Computed values

Compound; Symmetry; Theory; Real permittivity ε′ at 633 nm; Imaginary part of the relative permittivity at 633 nm
Zr5Ir6In; No. 71; r²SCAN; 1.9; 24
CaYAu2; No. 123; r²SCAN; -6.1; 5.0
Ag5Au2Al; No. 55; r²SCAN; -18; 8.8
SrMg2Au2Zn2; No. 166; r²SCAN; -12; 7.3
YbYAgS3; No. 12; r²SCAN; 6.8; 1.4
LaSnSi; No. 63; r²SCAN; -1.7; 18
Y2Pd5Cu5; No. 47; r²SCAN; -7.2; 17
Pd8AuGa2; Immm; r²SCAN; -9.0; 21